Simulation summary

Compound & Space group & Functional & Remark & ΔE$_{f}$ [eV per atom] \\
\hline
CsRbThPbS$_{4}$ & P2/m & r²SCAN+SOC & - & -1.6 \\
SrNi$_{2}$Si$_{2}$ & I4/mmm & HSE06 hybrid DFT & - & -0.5 \\
KBiZr$_{2}$O$_{6}$ & P4mm & r2SCAN meta-GGA & - & -2.8 \\
ZrVGe & P4/nmm & revTPSS & doubtful: it includes the strain energy of another functional's geometry & -0.8 \\